With PBEsol, we obtain for Li4TaBiV2O12 (R3, no. 146) ((0001) biaxial strain, ε = +1.6%) a calculated band gap of 1.42 eV. With r2SCAN, we obtain for a sheet of C (-0.5% biaxial strain in its plane) a calculated band gap of 0.00 eV.